Crystal, Case, Theory, Distance from Cu to the nearest Zr [Å]
Cu in place of one Si atom 0.4 Å below the Si-terminated ZrSi2(021) surface, "axes c < a < b, Cu relaxes off the site", rev-vdW-DF2, 2.91